crystal, method, remark, result
cubic ScPt3(111) on top of rhombohedral Bi2Te2S(0001), r2SCAN+rVV10, this method failed a lab check: work of separation, work of separation (WoS) 1.24 J m-2
ferroelectric orthorhombic HfO2(100) with a tetragonal Zr3GeO8(001) overlayer, r2SCAN+rVV10 with HSE06 band edges, -, VBO (Zr3GeO8 − HfO2) -0.21 eV; CBO (Zr3GeO8 − HfO2) -0.54 eV
hexagonal InN(11-20) with a cubic CdS(110) overlayer, r2SCAN+rVV10 with HSE06 band edges, -, VBO (CdS − InN) -0.25 eV; CBO (CdS − InN) 1.18 eV
rhombohedral RbDyO2(10-14) on top of cubic CdSe(110), r2SCAN+rVV10, -, work of separation (WoS) 0.54 J m-2; shortest film–substrate distance 2.19 Å; interfacial dipole -2.34 eV
P63/mmc Ru(10-11) on 4H SiC(11-20), r2SCAN+rVV10, this method failed a lab check: work of separation, work of separation (WoS) 4.33 J m-2
tetragonal BaTiO3(110) with a cubic Sc4C3(110) overlayer, r2SCAN+rVV10 with HSE06 band edges, -, VBO (Sc4C3 − BaTiO3) 3.62 eV; CBO (Sc4C3 − BaTiO3) 1.31 eV
"Ni2Si in contact with Si(111), with Mg segregated at the interface", r²SCAN, -, interfacial energy per unit area (γ_int) 0.53 J m-2
Im-3m W(110) on Cmcm Ta3N5(110), r2SCAN+rVV10, -, shortest film–substrate distance 2.08 Å; interfacial dipole 0.85 eV